DFT results

- C1 Ir1 Ru2 Y1 (P4/mmm): r2SCAN interband ε2 averaged over 800–2500 nm 19
- hexagonal ZrPt3: r2SCAN interband ε2 averaged over 800–2500 nm 22
- Mo1 Zn3 (P63/mmc): r2SCAN interband ε2 averaged over 800–2500 nm 25
- Pd8 Ti1 Zn2 (C2/m): r2SCAN interband ε2 averaged over 800–2500 nm 51
- Rh4 Sb1 Si3 (Pm): r2SCAN interband ε2 averaged over 800–2500 nm 8.4
- UN (uranium(III) nitride) (R-3m): r2SCAN interband ε2 averaged over 800–2500 nm 23
- Mg1 Tc2 Zr3 (P4/mmm): r2SCAN interband ε2 averaged over 800–2500 nm 25
- YIr3Ge2 (P6/mmm): r2SCAN interband ε2 averaged over 800–2500 nm 23
- Al10 Ru2 Sc1 (Cmcm): r2SCAN interband ε2 averaged over 800–2500 nm 35
- LaCu5P3 (Cmcm): r2SCAN interband ε2 averaged over 800–2500 nm 17
- Al2 Ir2 Mn1 Ni1 V2 (P-4m2): r2SCAN interband ε2 averaged over 800–2500 nm 34
- Mn1 Ni4 (Immm): r2SCAN interband ε2 averaged over 800–2500 nm 31
- La2 P1 Pt6 Zn1 (Pmmn): r2SCAN interband ε2 averaged over 800–2500 nm 38
- Au3 Fe1 (P4/mmm): r2SCAN interband ε2 averaged over 800–2500 nm 47
- Ag1 Al1 Hf1 Pd1 (F-43m): r2SCAN interband ε2 averaged over 800–2500 nm 26
- Rh1 Ru3 Si4 Y2 (P-4m2): r2SCAN interband ε2 averaged over 800–2500 nm 21
- Ge2 Ru2 Yb1 (I4/mmm): r2SCAN interband ε2 averaged over 800–2500 nm 25
- As1 Pt1 Tm1 (P63/mmc): r2SCAN interband ε2 averaged over 800–2500 nm 23
- AgAu3Al2 (C2/m): r2SCAN interband ε2 averaged over 800–2500 nm 53
- In1 Pd1 Pt2 (I-4m2): r2SCAN interband ε2 averaged over 800–2500 nm 32
- Ag4 Mg1 Pd4 (I4/mmm): r2SCAN interband ε2 averaged over 800–2500 nm 17
- HfNbZn2 (P4/mmm): r2SCAN interband ε2 averaged over 800–2500 nm 32
- ZrP2 (zirconium diphosphide) (Pnma): r2SCAN interband ε2 averaged over 800–2500 nm 24
- La2 Ni1 Si3 (Fmmm): r2SCAN interband ε2 averaged over 800–2500 nm 20
- Ge2 Ir1 La3 Sn3 (P-62m): r2SCAN interband ε2 averaged over 800–2500 nm 35
- Ca3 Ge2 Zn2 (C2/m): r2SCAN interband ε2 averaged over 800–2500 nm 12
- La3 Rh2 Si3 (Cmcm): r2SCAN interband ε2 averaged over 800–2500 nm 26
- Au4 Cu2 Zn3 (C2/m): r2SCAN interband ε2 averaged over 800–2500 nm 37
- La2 Ni5 Si4 (Fmmm): r2SCAN interband ε2 averaged over 800–2500 nm 23
- HfNi2Sn2 (P4/nmm): r2SCAN interband ε2 averaged over 800–2500 nm 30
- As4 La3 Ni4 (Immm): r2SCAN interband ε2 averaged over 800–2500 nm 28
- P1 Pd5 Zn2 (Pbam): r2SCAN interband ε2 averaged over 800–2500 nm 42